Simulation summary

| Compound | System | Theory | Remark | Result |
|---|---|---|---|---|
| the reaction Mo(NH2)F3* → Mo(HF)(NH)F2* on Mo/N-terminated β-Mo2N(001) | - | r²SCAN+rVV10//rev-vdW-DF2 | this method puts whole depositions too far uphill; may include the slab's own magnetism | ΔE_rxn (species adsorbed separately) 2.48 eV |
| Ge(100)(2×1)-Cl, one Cl atop each dimer atom | etch step (*Ge)2(*GeCl)GeCl → the surface without it + GeCl2(g) (GeCl2 leaving, with its neighbour's Cl), surface unit cell of 1.28 nm² | RPBE//r²SCAN+rVV10 | r2SCAN+rVV10 missed its lab check on desorption; for the first to leave a perfect terrace | E_rxn to the isolated products 1.80 eV |